| formula | space group | case | method | remark | result |
|---|---|---|---|---|---|
| NiSrO₃ | P6₃mc, No. 186 | - | SOGGA | - | direction-averaged hole mass mh (harmonic mean) 3.829 m_0 |
| MgBeZnTe3 | P3m1 | - | MS0 | - | direction-averaged hole mass mh (harmonic mean) 0.298 m_0 |
| ZnPSeS₂ | C2/m, No. 12 | - | r2SCAN+D4 | - | direction-averaged hole mass mh (harmonic mean) 0.636 m_0 |
| Bi₄Ni₄Ti₃ | I4̄2m, No. 121 | - | DFT (PBEsol) | - | direction-averaged hole mass mh (harmonic mean) 0.802 m_0 |
| GaIn₂AlTeSeS₂ | Pm, No. 6 | - | TASK | - | direction-averaged hole mass mh (harmonic mean) 0.596 m_0 |
| RuNa₅O₄ | C2/m, No. 12 | - | r2SCAN meta-GGA | - | direction-averaged hole mass mh (harmonic mean) 2.508 m_0; largest atomic spin magnetic moment 2.233 Bohr magnetons |
| CsSbF₄ | C2, No. 5 | - | r2SCAN+D3(BJ)-ATM | doubtful | direction-averaged hole mass mh (harmonic mean) 4.980 m_0 |
| Cd₃Mg₂S₄Te | R3m, No. 160 | - | r2SCAN meta-GGA | - | direction-averaged hole mass mh (harmonic mean) 0.488 m_0 |
| SnPb₄SeTe₄ | R3̄m, No. 166 | - | DFT (PBEsol) | - | direction-averaged hole mass mh (harmonic mean) 0.100 m_0; polycrystalline shear modulus in the Voigt-Reuss-Hill approximation 28.48 GPa; Hill-averaged Young's modulus 71.05 GPa; elastic constant C11 83.46 GPa; elastic constant C12 21.07 GPa |
| Pb₅SSe₂Te₂ | C2/m, No. 12 | - | r2SCAN meta-GGA | - | direction-averaged hole mass mh (harmonic mean) 0.157 m_0 |
| BaSiSe₃ | C2/m, No. 12 | - | DFT-LDA | doubtful | direction-averaged hole mass mh (harmonic mean) 1.057 m_0 |
| Pt₂HfS₂Se₄ | C2/m, No. 12 | 2D sheet, 2L | HISS+SOC | - | direction-averaged hole mass mh (harmonic mean) 0.562 m_0 |
| Tl₂SrO₂ | R3̄m, No. 166 | - | r2SCAN+D4 | - | direction-averaged hole mass mh (harmonic mean) 0.691 m_0 |
| VAgLiKO₄ | I4̄, No. 82 | - | PBEsol+U | doubtful | direction-averaged hole mass mh (harmonic mean) 4.941 m_0 |
| Pd₂TeSeO₆ | Cm, No. 8 | - | r2SCAN+rVV10 | doubtful | direction-averaged hole mass mh (harmonic mean) 2.279 m_0 |
| SrCaZn2O4 | Pmn21 | - | DFT (PBEsol) | doubtful | direction-averaged hole mass mh (harmonic mean) 2.530 m_0 |
| SnLaSbO₆ | P3̄1m, No. 162 | - | r2SCAN meta-GGA | - | direction-averaged hole mass mh (harmonic mean) 2.327 m_0 |
| AuKBr₃ | C2/m, No. 12 | - | r2SCAN+SOC | doubtful | direction-averaged hole mass mh (harmonic mean) 0.677 m_0 |
| Ag2In4AsPTe4 | C222 | - | LAK | - | direction-averaged hole mass mh (harmonic mean) 0.155 m_0 |
| Pb₂BaBr₃I₃ | P6̄, No. 174 | - | HSE06 hybrid DFT | - | direction-averaged hole mass mh (harmonic mean) 0.726 m_0 |
| Sr₂Ba₂LiB₃N₆ | Fmmm, No. 69 | - | HSE06 hybrid DFT | - | direction-averaged hole mass mh (harmonic mean) 0.744 m_0 |
| GaAlLi₂SeTe₃ | P1, No. 1 | - | DFT (PBEsol) | - | direction-averaged hole mass mh (harmonic mean) 0.400 m_0; polycrystalline shear modulus in the Voigt-Reuss-Hill approximation 13.26 GPa; Hill-averaged Young's modulus 34.98 GPa; ω_max(Γ) of the simulation cell 349.6 cm^-1; energy relative to the composition-weighted average of Li₂Al₂SeTe₃ and Li₂Ga₂SeTe₃ in their C2 forms 0.403 meV per atom; Poisson's ratio from the Hill-averaged bulk and shear moduli 0.319 |
| Ca2Pb4TeSe3S2 | Pmm2 | - | r2SCAN meta-GGA | - | direction-averaged hole mass mh (harmonic mean) 0.155 m_0; median of the energy distribution of optical transitions 3.610 eV; energy relative to the composition-weighted average of Ca₂Pb₄Te₃Se₃ and Ca₂Pb₄Se₃S₃ in their Pmmm forms 0.833 meV per atom |
| AgCrP2S6 | P2/c | sheet, 2 layers | HSE06 hybrid DFT | not the ground state; doubtful | direction-averaged hole mass mh (harmonic mean) 5.138 m_0 |